DFT results

[PET-OMat-S (machine-learned potential)] Be2SnGeAs4 (space group I-4), +2% biaxial strain in the (001) plane (remark: without LO-TO splitting): top zone-centre optical mode = 519 1/cm